formula & case & functional & remark & minimum In–Cl bond length [Å] & length of the longest indium–chlorine bond [Å] & shortest In(adsorbate)–O(surface) bond length [Å] & d$_{max}$(In–O_surf) [Å] & height above the topmost non-hydrogen atom of the adsorbate-free surface [Å] \\
\hline
bare a-InGaZnO$_{4}$ & In atom (bonded to 3 Cl, and to 2 O of the surface) of intact adsorbed InCl3, coverage 0.86 per nm² & r2SCAN+rVV10 & one small patch, and a learned potential made the glass & 2.34 & 2.56 & 2.11 & 2.21 & 0.3 \\